First-principles data

## Ir(111)-(2×2)-O (θ = 1/4, fcc sites), surface Ir atom (bonded to 9 Ir, and to Cl of the adsorbate; 1.2 Å below the adsorbate-free surface's top heavy atom) beside intact adsorbed SiCl4, adsorption density 0.98 nm⁻²
r²SCAN+rVV10 results
remark: at best metastable, as a reacted form is lower
smallest bonded Ir–Ir distance: 2.71 angstrom
d_max(Ir–Ir): 2.73 angstrom
d(Ir–Cl_ads): 2.70 angstrom